r²SCAN+rVV10 gives the reaction O-H* + In(acac)3 → O-In(acac)2* + Hacac (first ligand exchange) on hydroxylated bixbyite In2O3(111) with 3.4×10¹⁴ cm⁻² bridging OH groups (1.78 nm² cell) (remark: crowded by its periodic images) a zero-point energy correction to the activation energy from the adsorbed state of -0.01 eV and a ΔE_ZPE of the TS with respect to the separated reactants of 0.03 eV.

r²SCAN gives an O atom (bonded to 1 In, 1 Ga and 2 Zn; 2.91 Å from the defect) at an O vacancy holding one H (charge -1; as H on metal; the missing O was bonded to 1 In and 3 Zn; nearest metals In at 1.4 Å, Zn at 2.2 Å, Zn at 2.4 Å, Zn at 3.0 Å and In at 3.2 Å) in amorphous InGaZnO4 (a-InGaZnO4) (remark: not checked against measurements; a learned potential made the glass; metals trap two of the electrons, and in HSE06 such forms are almost never as stable as charge +1; includes a lasting rearrangement of the glass; without the cell's charged background, about 0.2 eV higher per unit of positive charge; with the core hole its sign may differ) an initial-state ΔBE(O 1s) vs. the O mean in the defect-free film of 0.19 eV and an O 1s binding energy shift in the initial-state approximation, relative to the same atom without the defect of 0.06 eV.

LAK on r²SCAN geometries predicts that InP (F-43m) with Bi replacing 3.12% of the P atoms (6.1×10²⁰ cm⁻³) (periodic array of neutral dopants, at the undoped r2SCAN+rVV10 lattice, no spin-orbit coupling) (remark: not checked against measurements) has a VBM shift upon doping, with host-core alignment of 0.150 eV, a remaining spectral weight at the top of the valence band of 83 %, a fraction of the valence band edge state on bismuth of 12 %, a doping-induced conduction band edge shift (aligned at the host cores) of 0.006 eV, a CBM spectral weight of 97 % and a Bi character of the CBM of 0.8 %.

B2GP-PLYP-D3(BJ)//ωB97X-D3(BJ) gives the ion-pair process e⁻ + Ir(SiH3)(CO) → [Ir(SiH3)]⁻ + [CO]⁺ + e⁻ (gas phase) (remark: not checked against measurements) a 0 K thermochemical limit for the reaction of 14.90 eV.

transition-state theory on optB88-vdW//r²SCAN+rVV10 predicts that bis(cyclopentadienyl)cobalt adsorbed on a full inhibitor layer of acetic acid (bound by AcOH + OH* → C2H3O2* + H2O; 0.7 per nm²) on amorphous SiO2 with a methylated surface, used as a model of SiOCH, having 2.8 Si-CH3 and 1.4 OH per square nanometer (1.45 nm² cell, gas at 10 Pa) (remark: not checked against measurements; one patch of a glass that a learned potential made; the slab may have a lower form; with estimated vibrations) has a log10 θ_eq of the intact molecule at 250 °C, neglecting reactions of -5.8.

r²SCAN+rVV10//rev-vdW-DF2 gives the loss of one H atom from adsorbed CH3C(N)NCH2O to the Cu(111) surface, leaving CH3C(N)NCHO* and H* (remark: not checked against measurements) a ΔE of reaction with adsorbates at infinite separation of -0.39 eV.

optB88-vdW//rev-vdW-DF2 predicts that HCl on Co/Si-terminated CoSi(100) in the presence of preadsorbed silicon (16.2 × 10¹⁴ atoms/cm²) (1.17 nm² cell) (remark: the same calculation in rev-vdW-DF2 missed its lab check on clean surfaces; the surface itself rearranges; the layer rearranges into a lower form than its reference; the layer is metastable) has a surface binding energy of the adsorbate, E_b (negative if bound) of -0.86 eV.

B3LYP-D4/C-PCM with 12 explicit outer waters gives [Co(NH2OH)2(H2O)4]²⁺(aq) (octahedral, quartet, ligand bound by 1 O on N and 1 amine N, protonated at O on N and amine N; ligand, in any protonation state: hydroxylamine) a mean bond length from Co to the ligand's O on N of 2.091 Å, an average distance from cobalt to the coordinated amino nitrogen of 2.159 Å, an average Co–OH₂ bond length of 2.150 Å, a no. of H-bonds donated to outer H₂O of 10 and a no. of H-bonds accepted from outer H₂O of 4.

r²SCAN+rVV10//rev-vdW-DF2 predicts that the surface reaction Mo(CH2CHCH2)3_ads → Mo(CH2CHCH2)2_ads + CH2CHCH2_ads over Mo(110) (remark: this method puts whole depositions too far uphill) has a ΔE of reaction with adsorbates at infinite separation of -1.43 eV.

a collision-limit estimate on ωB97M(2)//PBE0-D3(BJ) predicts that the gas-phase reaction NbMeF4 → NbF4 + Me (remark: not checked against measurements) has a log10 of an upper bound on the high-pressure rate constant in s⁻¹ at 200 °C of -7.7, a log10 of an upper bound on the high-pressure rate constant in s⁻¹ at 300 °C of -3.2 and a log10 of an upper bound on the high-pressure rate constant in s⁻¹ at 400 °C of 0.0.

PBEsol predicts that Cu_4 on clean InP(110) (lowest form found, unreacted with the surface) (remark: the same calculation in r2SCAN+rVV10 missed its lab check; an atom lies within the surface; may include a change of the surface itself; includes the cost of raising sunken adatoms to the surface; rests on an intact structure that is metastable against reacting with the surface) has an energy cost of splitting off one atom as an isolated adatom of 0.97 eV.

RPBE//rev-vdW-DF2 gives CpH adsorbed on Si-terminated IrSi(011) (axes b < a < c) (remark: the same calculation in rev-vdW-DF2 missed its lab check on binding energies) an adsorption free energy in the harmonic approximation at 200 °C and 10 Pa of 0.76 eV, an adsorption free energy in the harmonic approximation at 300 °C and 10 Pa of 1.05 eV and an adsorption free energy in the harmonic approximation at 400 °C and 10 Pa of 1.34 eV.

r²SCAN + SOC + Boltzmann transport with a constant mean free path predicts that hexagonal PdMg3 (P63/mmc, hexagonal) (r2SCAN structure) (remark: not checked against measurements) has an orbital contribution to the transverse MR ratio (3-axis avg., B·λ = 100 T·nm) of 3.3 %, an orbital contribution to the transverse MR ratio (3-axis avg., B·λ = 1000 T·nm) of 64 %, a longitudinal orbital MR ratio [ρ(B) − ρ(0)]/ρ(0) at Bℓ = 100 T nm, three-axis mean of 1.3 % and a longitudinal orbital MR ratio [ρ(B) − ρ(0)]/ρ(0) at Bℓ = 1000 T nm, three-axis mean of 21 %.

ωB97M-V//r²SCAN+rVV10 predicts that the reaction Zr* + 4 F* + 3 Zn(C2H5)2(g) → ZrF(C2H5)3(g) + 3 ZnF(C2H5)(g) at the added Zr atom (originally bonded to 6 F) on (100) surface of β-ZrF4 with one ZrF4 unit added (1.54 nm² cell) (remark: r2SCAN+rVV10 missed its lab check on which materials etch) has a ΔE_overall per atom removed of 5.78 eV.

r²SCAN+rVV10//rev-vdW-DF2 predicts that the reaction cyclo[CCHCH(O)CHCHCH]* → CHCHCHCCHCHO* on Ir(111) (remark: not checked against measurements) has a ΔE of reaction with adsorbates at infinite separation of -0.59 eV.

HSE06 ΔSCF on r²SCAN+rVV10 geometries predicts that a C atom (bonded to H and 2 C, and to Si of the surface) of intact adsorbed RuCp2 on clean Si(100)-p(2×2) with buckled dimers (coverage 0.85 per nm²) (remark: not checked against measurements; partly dissociated, with a bond stretched by over 18%) has a core-level C 1s binding-energy shift (relative to C bonded to H, 2 C and Ru in gaseous RuCp2) of -0.93 eV.

HSE06-D3(BJ)//r²SCAN+rVV10 gives the reaction Y* + F* + CH3OH(g) → Y(OCH3)* + HF(g) at a top Y atom (originally bonded to 8 F) on YF3 (010) (1.66 nm² cell) (remark: not checked against measurements) a reaction energy of the ligand's uptake of 0.47 eV.

r²SCAN predicts that the Σ3 (112)[1-10] symmetric tilt grain boundary in CsCl-type RhAl (remark: not checked against measurements) has a specific grain boundary energy of 0.646 J/m² and an interface excess volume per area of 0.18 Å.

r²SCAN+rVV10 predicts that the reaction Al(acac)* + F* + Hacac(g) → Al(acac)2* + HF(g) at a top Al atom (originally bonded to 3 O and 3 F) on fluorinated (0001)-oriented alpha-phase Al2O3, fluorine areal density 15.3×10¹⁴ cm⁻² (1.37 nm² cell) (remark: not checked against measurements; a state may be metastable) has a reaction energy of the ligand's uptake of 0.06 eV.

r²SCAN+rVV10//rev-vdW-DF2 predicts that *Al(CH3)3Br + *ScBr2 → *Al(CH3)2Br + *Sc(CH3)Br2 on the mixed Al/Sc-terminated Al3Sc(111) surface (remark: this method puts whole depositions too far uphill; an adsorbate has partly split) has a ΔE of reaction with adsorbates at infinite separation of -0.67 eV.

LAK on r²SCAN geometries gives an O atom (bonded to 1 Ga and 3 Zn at 1.97 to 2.03 Å) in In-Ga-Zn oxide (amorphous, 3:1:2 metal atomic ratio) (defect-free, quenched sample 3) (remark: such values missed their lab check; a learned potential made the glass) an electric quadrupole coupling constant C_Q of the O-17 nucleus of -2.44 MHz.

r²SCAN+rVV10 gives tetragonal (P4mm) PbZr0.5Ti0.5O3(001) sandwiched between SrO-terminated SrNbO3(001) electrodes under short-circuit conditions (17 cation planes thick, ending in (Zr,Ti)O2, ordered alloy, cubic perovskite SrNbO3 strained to fit the film, abrupt single-domain model, planes counted from the interface that the polarization points away from) (remark: not checked against measurements) an out-of-plane polar displacement of cations relative to anions in cation layer 13 of 0.30 Å, an out-of-plane polar displacement of cations relative to anions in cation layer 14 of 0.39 Å, an out-of-plane polar displacement of cations relative to anions in cation layer 15 of 0.24 Å, an out-of-plane polar displacement of cations relative to anions in cation layer 16 of 0.25 Å and an out-of-plane polar displacement of cations relative to anions in cation layer 17 of 0.04 Å.

ωB97M-V//ωB97X-D3(BJ) gives the gas-phase dissociative ionization e⁻ + BMe2F → BMe2⁺ + F + 2 e⁻ (remark: not checked against measurements) a 0 K thermochemical limit for the reaction of 13.22 eV.

r²SCAN gives NaCl-type BiLu (r2SCAN structure) (remark: without dispersion, so weakly bound layers or chains may lie too far apart) a ρλ at constant λ of 73.1 ×10⁻¹⁶ Ω m².